{"compound": "Si0.75Ge0.25(001)/SiO2 interface with Si0.75Ge0.25 pseudomorphically strained to Si", "system": "Si dangling bond (backed by two Si and one Ge, a centre of the Pb family) with added Br near the interface, 0.9 Å deep in Si0.75Ge0.25, measured from interface 1", "method": "HISS", "remark": "one site in one model; the site was built around H, so may be tight; a lower structure may be missing; not checked against measurements", "passivation reaction energy (negative if exothermic) exchanging atoms with Br2 molecules (Fermi level at mid-gap of Si0.75Ge0.25) [eV]": -2.14, "passivation reaction energy (negative if exothermic) from HBr, releasing 1/2 H2 (Fermi level at mid-gap of Si0.75Ge0.25) [eV]": -1.58}
{"compound": "SiO2 on Si(001) (model 3)", "system": "Si dangling bond (backed by three Si, a centre of the Pb family) with added Br near the interface, 0.9 Å into the Si from interface 1", "method": "DFT-HSE06", "remark": "one site in one model; the site was built around H, so may be tight; a lower structure may be missing; not checked against measurements", "passivation reaction energy (negative if exothermic) exchanging atoms with Br2 molecules (Fermi level at mid-gap of Si) [eV]": -1.99, "passivation reaction energy (negative if exothermic) from HBr, releasing 1/2 H2 (Fermi level at mid-gap of Si) [eV]": -1.45}